DFT results

| compound | case | method | remark | ²H quadrupolar coupling constant (C_Q) [MHz] | EFG asymmetry parameter η |
|---|---|---|---|---|---|
| amorphous indium gallium zinc oxide with an atomic ratio of In:Ga:Zn = 4:1:1 | H atom (of a hydroxyl; nearest O at 0.984 and 1.89 Å; its O has In at 2.14 Å (which has 5 O), Zn at 2.21 Å (4 O), In at 2.27 Å (6 O)) at interstitial H (charge -1; as a hydroxyl; nearest metals In at 2.4 Å, Ga at 2.5 Å, In at 2.5 Å, In at 2.6 Å and Zn at 2.7 Å) | r²SCAN | such values missed their lab check, which had only other elements; a learned potential made the glass; it may ionize in a larger cell; metals trap two of the electrons, and in HSE06 such forms are almost never as stable as charge +1; includes a lasting rearrangement of the glass | 0.233 | 0.06 |
| amorphous indium gallium zinc oxide with an atomic ratio of In:Ga:Zn = 1:4:1 | H atom (neighbours Ga at 1.66 Å (which has 4 O), Ga at 1.76 Å (4 O); nearest O at 2.27 and 2.28 Å) at interstitial H (charge -1; as H on metal; nearest metals Ga at 1.7 Å, Ga at 1.8 Å, Ga at 2.6 Å, Zn at 2.7 Å and In at 3.1 Å) | r²SCAN | such values missed their lab check, which had only other elements; a learned potential made the glass; usually not the lowest form at this charge | 0.093 | 0.09 |
| a-In-Zn-O (cation ratio In:Zn = 5:1) | H atom (of a hydroxyl; nearest O at 0.993 and 1.79 Å; its O has In at 2.12 Å (which has 5 O), In at 2.21 Å (6 O)) at interstitial H (charge +1; as a hydroxyl; nearest metals In at 2.6 Å, In at 2.7 Å, In at 2.8 Å, In at 2.9 Å and In at 3.1 Å) | LAK on r2SCAN geometries | such values missed their lab check, which had only other elements; a learned potential made the glass | 0.212 | 0.07 |
| a-In-Ga-O (cation ratio In:Ga = 1:2) | H atom (neighbours Ga at 1.80 Å (which has 4 O), In at 1.96 Å (5 O), In at 2.10 Å (5 O); nearest O at 2.40 and 2.40 Å) at interstitial H (charge -1; as H on metal; nearest metals Ga at 1.8 Å, In at 2.0 Å, In at 2.1 Å, Ga at 3.0 Å and Ga at 3.6 Å) | r²SCAN | such values missed their lab check, which had only other elements; a learned potential made the glass; usually not the lowest form at this charge; the sign means little, as η is near 1 | 0.045 | 0.93 |
| amorphous indium gallium zinc oxide with an atomic ratio of In:Ga:Zn = 5:1:6 | H atom (of a hydroxyl; nearest O at 1.020 and 1.52 Å; its O has Zn at 2.05 Å (which has 4 O), In at 2.18 Å (6 O), In at 2.22 Å (5 O)) at interstitial H (charge +1; as a hydroxyl; nearest metals Zn at 2.2 Å, In at 2.5 Å, Zn at 2.5 Å, In at 2.5 Å and In at 2.6 Å) | HSE06 on r2SCAN geometries | such values missed their lab check, which had only other elements; a learned potential made the glass | 0.143 | 0.07 |
| a-In-Ga-O (cation ratio In:Ga = 1:5) | H atom (neighbours Ga at 1.62 Å (which has 3 O), In at 2.19 Å (5 O); nearest O at 2.57 and 2.75 Å) at an O vacancy holding one H (charge +1; as H on metal; the missing O was bonded to 1 In and 2 Ga; nearest metals Ga at 1.9 Å, Ga at 2.1 Å, In at 2.2 Å, Ga at 3.6 Å and Ga at 3.6 Å) | HSE06 on r2SCAN geometries | such values missed their lab check, which had only other elements; a learned potential made the glass | 0.068 | 0.24 |
| a-Ga-Zn-O (cation ratio Ga:Zn = 2:1) | H atom (of a hydroxyl; nearest O at 0.992 and 1.64 Å; its O has Ga at 1.92 Å (which has 4 O), Zn at 2.04 Å (4 O), Zn at 2.43 Å (5 O)) at interstitial H (charge -1; as a hydroxyl; nearest metals Zn at 2.3 Å, Ga at 2.4 Å, Ga at 2.5 Å, Ga at 2.7 Å and Ga at 2.8 Å) | LAK on r2SCAN geometries | such values missed their lab check, which had only other elements; a learned potential made the glass; metals trap two of the electrons; includes a lasting rearrangement of the glass | 0.205 | 0.14 |
| a-In-Zn-O (cation ratio In:Zn = 2:1) | H atom (of a hydroxyl; nearest O at 0.969 and 2.39 Å; its O has Zn at 2.00 Å (which has 4 O), In at 2.32 Å (6 O), In at 2.46 Å (6 O); H at 2.18 Å) at an O vacancy holding two H (charge +2; as one H on metal and a hydroxyl; the missing O was bonded to 1 In and 2 Zn; nearest metals Zn at 1.7 Å, In at 2.1 Å, Zn at 2.5 Å, In at 3.4 Å and In at 3.5 Å) | r²SCAN | such values missed their lab check, which had only other elements; a learned potential made the glass | 0.293 | 0.03 |
| a-In-Ga-O (cation ratio In:Ga = 3:1) | H atom (neighbours In at 1.84 Å (which has 5 O), In at 1.86 Å (5 O); nearest O at 2.40 and 2.53 Å; H at 2.20 Å) at an O vacancy holding two H (charge 0; as two H on metals; the missing O was bonded to 3 In and 1 Ga; nearest metals In at 2.1 Å, Ga at 2.2 Å, In at 2.3 Å, In at 2.4 Å and In at 3.3 Å) | HSE06 on r2SCAN geometries | such values missed their lab check, which had only other elements; a learned potential made the glass | 0.085 | 0.07 |
| amorphous-phase Ga2O3 | H atom (of a hydroxyl; nearest O at 0.978 and 1.91 Å; its O has Ga at 1.88 Å (which has 4 O), Ga at 1.96 Å (6 O)) at interstitial H (charge +1; as a hydroxyl; nearest metals Ga at 2.4 Å, Ga at 2.5 Å, Ga at 2.5 Å, Ga at 2.6 Å and Ga at 3.0 Å) | LAK on r2SCAN geometries | such values missed their lab check, which had only other elements; a learned potential made the glass | 0.246 | 0.07 |
| a-In-Ga-O (cation ratio In:Ga = 2:1) | H atom (of a hydroxyl; nearest O at 1.020 and 1.54 Å; its O has In at 2.17 Å (which has 6 O), In at 2.20 Å (6 O), In at 2.44 Å (6 O)) at interstitial H (charge +1; as a hydroxyl; nearest metals In at 2.5 Å, In at 2.6 Å, In at 2.8 Å, Ga at 2.8 Å and In at 3.1 Å) | HSE06 on r2SCAN geometries | such values missed their lab check, which had only other elements; a learned potential made the glass | 0.151 | 0.07 |
| amorphous In-Ga-Zn oxide (In:Ga:Zn = 2:1:2) | H atom (neighbours In at 1.85 Å (which has 5 O), Zn at 2.03 Å (3 O); nearest O at 2.63 and 2.79 Å) at an O vacancy holding two H (charge 0; as two H on metals; the missing O was bonded to 2 In and 1 Zn; nearest metals Zn at 2.0 Å, In at 2.1 Å, Zn at 2.9 Å, In at 3.1 Å and Zn at 3.4 Å) | r²SCAN | such values missed their lab check, which had only other elements; a learned potential made the glass; includes a lasting rearrangement of the glass | 0.036 | 0.42 |